Computed values

We ran r2SCAN on HSE06 geometries on fluorine replacing oxygen adjacent to fluorine replacing oxygen (FO–FO) in monoclinic ZrO2 (charge +1, spin 1/2, on the O site with 3 Zr at a mean 2.09 Å and the O site with 3 Zr at a mean 2.09 Å, about C1 symmetry, nucleus: Zr with 5 O at 2.11 to 2.20 Å and 2 F at 2.21 Å, with the most spin) (remark: hardly checked against measurements for such a metal; much of the isotropic part may be the PAW potential's error; the isotropic part is numerically unsure by about 3 MHz; the orbital term is left out, and may be large; the isotropic part lacks core polarization; in a test radical the isotropic part was over 25% off the all-electron value) and found that its isotropic ⁹¹Zr HFCC is 73.3 MHz.